Calculated properties

- Hf2Co3Zn2 (space group #12): DFT-r2SCAN Curie temperature (Tc) 388 K, T_MF 605 K, Weiss constant θ 578 K, spin-wave bandwidth 593 meV
- ZrNi4Si2 (space group #136): DFT-r2SCAN volume per atom 12 A^3/atom
- AgZnF3 (space group #63): DFT-r2SCAN calculated bandgap 2.0 eV
- TlCd2InCl8 (space group #12): r²SCAN+rVV10 electron m* (∥ b) 0.47 mₑ, conduction-band effective mass at 11° from [101] 0.71 mₑ, conduction-band effective mass at 6° from [10−1] 1.4 mₑ
- Cu10Al7 (space group #12): DFT-r2SCAN average atomic basin volume of copper from Bader analysis 16.5 Å3, average atomic basin volume of aluminum from Bader analysis 8.7 Å3
- Li3Ca2TaS6 (space group #12): DFT-r2SCAN first-neighbor distance r(Ta–S) 2.47 Å, first-neighbor distance r(Li–S) 2.49 Å, first-neighbor distance r(Ca–S) 2.77 Å
- Ba2Au3Sn6 (space group #189): DFT-r2SCAN intraband plasma frequency 2.98 eV, r.m.s. Fermi speed 5.50 ×10⁵ m/s, ρλ 34.0 ×10⁻¹⁶ Ω m², plasma frequency along the direction where it is lowest 2.70 eV, ħω_p (max) 3.47 eV, ρλ product along the best axis 25.5 ×10⁻¹⁶ Ω m²
- SrCaLa2In4 (space group #166): DFT-r2SCAN electronic density of states at the Fermi level N(E_F) 0.60 per eV per atom
- SrCr3Ti4O12 (space group #204): r²SCAN+U incompressibility 218 GPa
- HoBi2O4Br (space group #123): DFT-r2SCAN elastic shear modulus 42.8 GPa, Young's modulus of elasticity 108 GPa, Poisson's coefficient ν 0.26, density 8.73 g/cc, bulk modulus 67.6 GPa, Ranganathan–Ostoja-Starzewski anisotropy index 1.5
- AgCuGaF6 (space group #15): r²SCAN+U heat of formation -2.2 eV atom⁻¹
- SbP2 (space group #12): r²SCAN+rVV10 interband ε_2 averaged over 800–2500 nm 7.0
- natrochalcite-type NaNi2H3S2O10: r²SCAN+U average atomic basin volume of sodium from Bader analysis 9.0 Å3, average atomic basin volume of nickel from Bader analysis 8.9 Å3, average atomic basin volume of hydrogen from Bader analysis 1.4 Å3, average atomic basin volume of sulfur from Bader analysis 3.5 Å3, average atomic basin volume of oxygen from Bader analysis 13.8 Å3
- LaSc2Mg3 (space group #123): DFT-r2SCAN volume per atom 26 A^3/atom
- Mg6PtAg (space group #166): DFT-r2SCAN real relative permittivity (n² − k²) at 633 nm -9.4, imaginary permittivity ε″ at 633 nm 27
- C8H9N3O (space group #2): r²SCAN+rVV10 shifted to the HSE06 gap zero-frequency electronic refractive index 1.83, electronic part of the relative permittivity (ε_el) 3.36, real refractive index (589 nm) 1.94, birefringence in the long-wavelength limit 0.599, birefringence at 589 nm 0.808, optical absorption edge at 1 μm⁻¹ (direct transitions only) 3.05 eV
- La2CuZn4Si3 (space group P-4m2): DFT-r2SCAN interband part of Im ε(ω) at a photon energy of 0.5 eV 39, interband part of Im ε(ω) at a photon energy of 0.75 eV 27, interband part of Im ε(ω) at a photon energy of 1 eV 35, interband part of Im ε(ω) at a photon energy of 1.25 eV 29, interband part of Im ε(ω) at a photon energy of 1.5 eV 25, interband part of Im ε(ω) at a photon energy of 2 eV 24
- WPd12Sn3 (space group #123): DFT-r2SCAN electric field gradient V_zz at W 0.27 ×10²¹ V/m², EFG asymmetry parameter η at the W site 0.00
- Zr6AuIn (space group #200): DFT-r2SCAN electronic density of states at the Fermi level N(E_F) 0.89 per eV per atom
- Ca2Pt3AuGa4 (space group #115): DFT-r2SCAN interband part of Im ε(ω) at a photon energy of 0.5 eV 98, interband part of Im ε(ω) at a photon energy of 0.75 eV 75, interband part of Im ε(ω) at a photon energy of 1 eV 44, interband part of Im ε(ω) at a photon energy of 1.25 eV 25, interband part of Im ε(ω) at a photon energy of 1.5 eV 19, interband part of Im ε(ω) at a photon energy of 2 eV 11
- Rb2Pt(OH)6 (space group #148): DFT-r2SCAN volume per atom 11 A^3/atom
- Sc4RuCu2Al (space group R-3m): DFT-r2SCAN interband part of Im ε(ω) at a photon energy of 3 eV 11, interband part of Im ε(ω) at a photon energy of 5 eV 10
- TaNb5Pt2 (space group #115): DFT-r2SCAN heat of formation -0.5 eV atom⁻¹
- VMnGa2 (space group #123): DFT-r2SCAN electric field gradient V_zz at V 2.74 ×10²¹ V/m², EFG asymmetry parameter η at the V site 0.00, size of the V NMR quadrupolar coupling C_Q 3.44 MHz, highest pure quadrupole resonance frequency of vanadium 0.738 MHz, electric field gradient V_zz at Mn 5.82 ×10²¹ V/m², EFG asymmetry parameter η at the Mn site 0.00